Calculated properties

Q: What does PET-MAD-S 1.6 (machine-learned potential) give for CdHg5S2Se4 (P1) (-1% biaxial strain in the (001) plane)?
A: The lowest optical-branch frequency at the BZ center (negative for an imaginary mode) is 18.30 cm^-1.

Task: estimate the vdW-DF3-opt1 result for BrF2Rb (R-3m, no. 166) (biaxial ε∥ = -0.75%, (0001) plane).
Answer: lowest optical-branch frequency at the BZ center (negative for an imaginary mode) 74.53 cm^-1